Simulation summary

Task: estimate the PET-MAD-S 1.6 (machine-learned potential) result for an IrAgTe₄(010) slab (P2₁/c, no. 14) (13.2 Å film).
Answer: surface energy 0.24 J/m2

Task: estimate the PET-OMat-S (machine-learned potential) result for the (100) surface of Mg2SnSiN4 (I-4) (11.8 Å film).
Answer: surface energy 2.65 J/m2

Task: estimate the DFT (LDA) result for a CoCu₂(001) slab (I4/mmm, no. 139) (5.5 Å film) (remark: doubtful: it includes the strain energy of another functional's geometry).
Answer: surface energy 2.01 J/m2

Task: estimate the DFT (PBEsol) result for a SnPtTe₄(100) slab (C2/m, no. 12) (16.4 Å film).
Answer: surface energy 0.13 J/m2

Q: What does PET-OMat-S+D3(BJ) (machine-learned potential) give for a Zn₂SSe(10-10) slab (P6₃mc, no. 186) (10.3 Å film)?
A: The surface energy is 0.68 J/m2.

Task: estimate the MACE-MPA-0 (machine-learned potential) result for an ilmenite-type LiNbO₃(0001) slab (R-3, no. 148) (9.2 Å film).
Answer: surface energy 0.36 J/m2

Experimentally, LiF (Fm-3m) has a surface energy of 0.34 J/m² (single crystal).
Task: estimate the SevenNet-0+D3(BJ) (machine-learned potential) result for a rocksalt LiF(001) slab (13.7 Å film).
Answer: surface energy 0.59 J/m2

Task: estimate the DFT (r2SCAN) result for the (10-10) surface of HgTe (P3221) (17.8 Å film) (remark: doubtful: it includes the strain energy of another functional's geometry).
Answer: surface energy 0.27 J/m2